DFT results

Within r2SCAN on r2SCAN+rVV10 geometries, a freestanding (1̄11)-oriented monoclinic ZrO₂ (P21/c) thin film with a thickness of 6 cation layers (bare, doped with 1 La for Zr and 1 interstitial H per 44 Å² cell, dopants in the second cation layer) (remark: the same calculation in r2SCAN+rVV10 missed its lab check) is found to have a segregation energy E_seg relative to the centre of the film (negative if favourable) of -0.085 eV per La. Within HISS, a Si dangling bond (backed by three Si) near the interface of Si2N2O on Si(001) (1.0 Å into the Si from interface 2, total charge +1, reaction: Si-H + H on an anion → bare Si + H2) (remark: one path at one site in one model; the H2 is bound to the site; the same calculation in HSE06 missed its lab check) is found to have an E_TS − E_IS of 0.93 eV, an activation energy of the reverse reaction of 0.24 eV and an energy difference between final and initial states, E_f − E_i of 0.70 eV. Within LAK on r2SCAN geometries, an O atom (bonded to 1 In, 1 Ga and 1 Zn; 2.50 Å from the defect) at an O vacancy holding one H (charge -1; as H on metal; the missing O was bonded to 2 In and 2 Ga; nearest metals In at 1.5 Å, Zn at 1.7 Å, In at 2.3 Å, Ga at 2.8 Å and Ga at 3.7 Å) in amorphous indium gallium zinc oxide with an atomic ratio of In:Ga:Zn = 4:2:3 (remark: such values missed their lab check; a learned potential made the glass; metals trap two of the electrons, and in HSE06 such forms are almost never as stable as charge +1) is found to have a ¹⁷O quadrupole coupling C_Q (eQV_zz/h) of 5.73 MHz. the elementary step AlHF₂* → AlF₂* + H* at the Al/Rh-terminated (110) surface of RhAl was studied in harmonic transition-state theory on RPBE//rev-vdW-DF2, where its log10(k_1/s⁻¹), forward step, T = 200 °C equals 13.0, its log10(k_1/s⁻¹), forward step, T = 300 °C equals 13.1, its log10(k_1/s⁻¹), forward step, T = 400 °C equals 13.1, its log10 of the backward rate constant in site⁻¹ s⁻¹ at 300 °C and unit coverages equals 12.8 and its log10 of the fraction of gas-phase collisions with the surface that lead to reaction at 300 °C equals 0.0. Within r2SCAN-D4//ωB97X-D3(BJ), the gas-phase dissociative electron attachment e⁻ + C4H2 → CHCC + CH⁻ (parent molecule: butadiyne) (remark: not checked against measurements) is found to have a minimum energy thermochemically required for the reaction at 0 K of 7.25 eV. Interstitial F next to interstitial F in diamond cubic Si [Fd-3m] (in its lowest form at each charge) was studied in r2SCAN, where its relaxation volume ΔV_rel of the 0 charge state equals 14.7 Å^3, its lowest (most negative or least positive) strain derivative of the formation energy among defect orientations, (001) biaxial tension, q = 0 equals -240 meV/%, its maximum dE_f/dε over defect orientations for biaxial tensile strain in the (001) plane, charge state 0 equals -49 meV/%, its rate of change of the formation energy with uniaxial-stress tensile strain along [110], q = 0, lowest value over orientations equals -229 meV/% and its strain derivative of the defect formation energy for uniaxial stress along [110] (tensile strain positive), charge state 0, maximum over defect orientations equals 5 meV/%. The step along [011] on the Al-ended (100) surface of NiAl [Pm-3m] (unreconstructed, one layer high, from the vicinal (5 -1 1) surface with terraces 10.1 Å wide, third lowest-energy edge termination in PBEsol at midway chemical potentials, whose least coordinated atom is Al with 4 neighbours, with 1 more Al atom per period than the crystal and its terraces would have) was studied in r2SCAN+rVV10 on rescaled PBEsol geometries (remark: this method missed its lab check; run without spin, though a magnetic state lies lower), where its step energy per repeat unit at the midpoint of the pure-element chemical potential limits equals 1350 meV, its E_step per unit length (μ midway between the pure-element limits) equals 334.2 meV/Å, its ledge energy per edge period in equilibrium with a pure nickel reservoir equals 2039 meV and its ledge energy per edge period in equilibrium with a pure aluminum reservoir equals 662 meV. a slab model of the tetragonal Hf₀.₅Zr₀.₅O₂ (112) surface (P42/nmc, free-standing, 8 cation layers) (indices based on a 3.6 × 3.6 × 5.2 Å unit cell, layered Hf/Zr ordering, 5 adsorbed H₂O per face, 37 Å² surface cell) was studied in PBEsol on r2SCAN+rVV10 geometries (remark: not checked against measurements; the film left that phase as it relaxed, and what it became depends on the search), where its surface excess energy per unit area relative to the parent crystal and gaseous H₂O at 0 K, averaged over both sides equals -1.191 J/m2 and its total energy referenced to the bulk monoclinic (P21/c) crystal and isolated H₂O molecules at T = 0 K equals -234.1 meV per cation. Within r2SCAN with HSE06 band edges, Be on Al's site in alpha-AlF3 [R-3c] (with the pure elements as reservoirs) (remark: not checked against measurements) is found to have a defect formation energy E^f for a mid-gap Fermi level of 3.93 eV and a defect charge state q (E_F at midgap) of -1 e. Within r2SCAN, an O atom (bonded to 1 Ga and 2 Zn; to 1 Ga and 3 Zn without the defect; 2.98 Å from the defect) at interstitial H (charge +1; as a hydroxyl; nearest metals Zn at 2.4 Å, Ga at 2.5 Å, Zn at 2.6 Å, Zn at 2.8 Å and Zn at 2.9 Å) in amorphous indium gallium zinc oxide with an atomic ratio of In:Ga:Zn = 1:3:6 (remark: such values missed their lab check; a learned potential made the glass) is found to have a ¹⁷O quadrupole coupling C_Q (eQV_zz/h) of 3.82 MHz and a quadrupolar asymmetry parameter η_Q of 0.68. Within LDA, Zn-Zr co-doped wurtzite AlN with 16.7% Zn and 16.7% Zr on the cation sites ((0001) film, ε_xx = ε_yy = 0%, single SQS cell (Al₃₂Zn₈Zr₈N₄₈), single ferroelectric domain) (remark: the same calculation in r2SCAN+rVV10 missed its lab check) is found to have an effective piezoelectric coefficient d33,f of a clamped film along the film normal of 9.18 pm/V. Pca2_1 HfO₂:Si with 6.25% Si on the cation sublattice and 3.12% uncompensated O vacancies on the O sublattice (cell relaxed to zero stress, single Hf₃₀Si₂O₆₂ SQS, all units switched together through Pbcm, oxygen penetrating the cation planes) was studied in r2SCAN+rVV10 (remark: this method missed its lab check; real films switch at far lower fields), where its E_c,int from the path's maximum slope, forward direction equals 38.0 MV/cm and its intrinsic E_c from the steepest slope of the path (backward) equals 23.9 MV/cm.